formula & symmetry & case & method & remark & result \\
\hline
Ti3CoIr2Al6 & Cmmm & at 15 GPa & SCAN & - & N(E) within ~0.4 eV of E$_{F}$ 0.552 states/eV per atom \\
Ru$_{3}$Pt & Pm-3m & - & WC & - & N(E) within ~0.4 eV of E$_{F}$ 1.022 states/eV per atom \\
Ti$_{6}$VMoC$_{4}$ & R3m & - & DFT-r2SCAN & - & N(E) within ~0.4 eV of E$_{F}$ 0.705 states/eV per atom \\
NbCo$_{2}$Al$_{3}$ & P4/mmm & - & DFT-r2SCAN & - & N(E) within ~0.4 eV of E$_{F}$ 0.496 states/eV per atom \\
ScFeAu$_{4}$ & P4/mmm & - & DFT-r2SCAN & doubtful: the run may have ended in a false, metastable or unconverged electronic or spin state & N(E) within ~0.4 eV of E$_{F}$ 0.514 states/eV per atom; spin polarisation of the electronic states near the Fermi level -33.68 %; maximum phonon frequency at Γ (simulation cell) 255.2 cm⁻¹; largest on-site spin moment 3.439 μB \\
ordered Sr$_{0.75}$Ca$_{0.25}$Hg$_{2}$ & Cm & - & DFT-r2SCAN & - & N(E) within ~0.4 eV of E$_{F}$ 0.541 states/eV per atom; maximum phonon frequency at Γ (simulation cell) 157.4 cm⁻¹ \\
Sb$_{2}$Ga$_{3}$BP$_{6}$ & Pmm2 & - & DFT-r2SCAN & - & N(E) within ~0.4 eV of E$_{F}$ 0.127 states/eV per atom \\
Sn2Pb3Se6 & C2 & on the lattice of Sn2Ge3Se6 & DFT-PBEsol & - & N(E) within ~0.4 eV of E$_{F}$ 0.351 states/eV per atom \\
CaAuAs & Amm2 & - & HISS & - & N(E) within ~0.4 eV of E$_{F}$ 0.153 states/eV per atom \\
Sn$_{4}$PbGeSi$_{2}$ & Cm & - & DFT-HSE06 & - & N(E) within ~0.4 eV of E$_{F}$ 0.075 states/eV per atom; formation energy referenced to the C2/m phases of Sn$_{2}$GeSi and Sn$_{2}$PbSi 7.164 meV per atom \\
ordered ZrTe$_{0.75}$S$_{0.25}$ & Pm & - & DFT-r2SCAN & - & N(E) within ~0.4 eV of E$_{F}$ 0.415 states/eV per atom; maximum phonon frequency at Γ (simulation cell) 272.0 cm⁻¹ \\
ordered Ba$_{2}$Zn$_{0.5}$Cd$_{0.5}$ & P2/m & - & DFT-r2SCAN & - & N(E) within ~0.4 eV of E$_{F}$ 0.949 states/eV per atom; maximum phonon frequency at Γ (simulation cell) 93.54 cm⁻¹; formation energy referenced to the I4/mmm phases of Ba$_{2}$Zn and Ba$_{2}$Cd 6.080 meV per atom \\
SrPd$_{4}$Ag & F-43m & - & HISS & - & N(E) within ~0.4 eV of E$_{F}$ 0.418 states/eV per atom \\
GeRu$_{3}$SiZn & I4/mmm & - & rev-vdW-DF2 & - & N(E) within ~0.4 eV of E$_{F}$ 0.600 states/eV per atom \\
Ba$_{2}$HgBiSb & P2$_{1}$/m & - & DFT-r2SCAN & - & N(E) within ~0.4 eV of E$_{F}$ 0.241 states/eV per atom; maximum phonon frequency at Γ (simulation cell) 112.8 cm⁻¹ \\
Si$_{5}$C & P-6m2 & - & MVS & - & N(E) within ~0.4 eV of E$_{F}$ 0.092 states/eV per atom \\
NbZr$_{2}$Zn$_{3}$ & P4/mmm & - & r2SCAN+rVV10 & - & N(E) within ~0.4 eV of E$_{F}$ 0.616 states/eV per atom \\
Al$_{2}$B$_{2}$GaInSb$_{6}$ & Cm & - & DFT-PBEsol & - & N(E) within ~0.4 eV of E$_{F}$ 0.096 states/eV per atom; G$_{VRH}$ 31.24 GPa; Young's modulus (Voigt–Reuss–Hill average) 79.60 GPa; maximum phonon frequency at Γ (simulation cell) 535.9 cm⁻¹; formation energy referenced to the P3m1 phases of InAlBSb$_{3}$ and GaAlBSb$_{3}$ 4.298 meV per atom; Poisson's ratio from the Hill-averaged bulk and shear moduli 0.274 \\
HfTaPt$_{10}$ & C2/m & - & DFT-r2SCAN & - & N(E) within ~0.4 eV of E$_{F}$ 0.700 states/eV per atom; maximum phonon frequency at Γ (simulation cell) 183.6 cm⁻¹; formation energy referenced to the Cmmm phases of TaPt$_{5}$ and HfPt$_{5}$ -0.144 meV per atom \\
ZrNbVN$_{3}$ & P6$_{3}$22 & - & DFT-HSE06 & - & N(E) within ~0.4 eV of E$_{F}$ 0.289 states/eV per atom; spin polarisation of the electronic states near the Fermi level -35.99 %; largest on-site spin moment 1.556 μB \\
Mg$_{2}$HfZr$_{7}$Zn$_{2}$ & I4mm & uniaxially strained by +1% along [001] & DFT-HSE06 & - & N(E) within ~0.4 eV of E$_{F}$ 0.610 states/eV per atom; energy relative to the unstrained structure 0.355 meV per atom; uniaxial stress (+ tensile, − compressive) 0.436 GPa \\
Sn$_{3}$Sb$_{2}$Se$_{6}$ & P-31m & - & DFT (LDA) & - & N(E) within ~0.4 eV of E$_{F}$ 0.191 states/eV per atom; G$_{VRH}$ 20.33 GPa; Young's modulus (Voigt–Reuss–Hill average) 53.06 GPa; single-crystal elastic constant C11 58.96 GPa; single-crystal elastic constant C12 30.87 GPa; single-crystal elastic constant C13 36.58 GPa \\
Si4Ge2SnC & Cm & - & DFT-PBEsol & - & N(E) within ~0.4 eV of E$_{F}$ 0.205 states/eV per atom; maximum phonon frequency at Γ (simulation cell) 756.3 cm⁻¹; formation energy referenced to the Cm phases of Si$_{2}$GeSn and Si$_{2}$GeC 138.8 meV per atom \\
Cr$_{3}$WSb$_{8}$ & P422 & - & optPBE-vdW & - & N(E) within ~0.4 eV of E$_{F}$ 0.651 states/eV per atom; spin polarisation of the electronic states near the Fermi level 29.94 %; largest on-site spin moment 2.992 μB \\
CrPd$_{2}$Ni$_{3}$P$_{3}$ & Amm2 & - & rMS-RPBEl & - & N(E) within ~0.4 eV of E$_{F}$ 0.392 states/eV per atom; spin polarisation of the electronic states near the Fermi level -7.69 %; largest on-site spin moment 2.249 μB; formation energy referenced to the P-62m phases of PdNiP and CrNiP -15.60 meV per atom \\
Ni$_{5}$AuSn$_{6}$ & R-3 & (0001) in-plane biaxial strain of -0.75% & DFT-PBEsol & - & N(E) within ~0.4 eV of E$_{F}$ 0.476 states/eV per atom; energy relative to the unstrained structure 1.150 meV per atom; direction-averaged in-plane stress σ$_{ip}$ (positive for tension) -1.401 GPa \\
MoWReS$_{5}$Te & Cm & - & rVV10 & - & N(E) within ~0.4 eV of E$_{F}$ 0.356 states/eV per atom; G$_{VRH}$ 27.00 GPa; Young's modulus (Voigt–Reuss–Hill average) 68.16 GPa; maximum phonon frequency at Γ (simulation cell) 395.4 cm⁻¹; formation energy referenced to the Cm phases of Mo$_{2}$ReS$_{5}$Te and W$_{2}$ReS$_{5}$Te -7.349 meV per atom; Poisson's ratio from the Hill-averaged bulk and shear moduli 0.262 \\
TaW$_{4}$Mo & Pm & - & DFT-PBEsol & doubtful: it relaxed to a cell whose proportions differ from the given one's by over 8% & N(E) within ~0.4 eV of E$_{F}$ 0.429 states/eV per atom; maximum phonon frequency at Γ (simulation cell) 260.5 cm⁻¹ \\
YZrSb & I4/mmm & - & r2SCAN+rVV10 & - & N(E) within ~0.4 eV of E$_{F}$ 0.878 states/eV per atom \\
Nb2Mo5W & I4/mmm & - & LAK & - & N(E) within ~0.4 eV of E$_{F}$ 0.467 states/eV per atom \\
Ni$_{2}$PdPt$_{3}$Sb$_{6}$ & R-3 & - & r2SCAN+rVV10 & - & N(E) within ~0.4 eV of E$_{F}$ 0.489 states/eV per atom; formation energy referenced to the P-3m1 phases of NiPtSb$_{2}$ and PdPtSb$_{2}$ 11.82 meV per atom \\
Zr$_{3}$AgAu$_{5}$Al$_{3}$ & Imm2 & - & DFT-r2SCAN & - & N(E) within ~0.4 eV of E$_{F}$ 0.323 states/eV per atom \\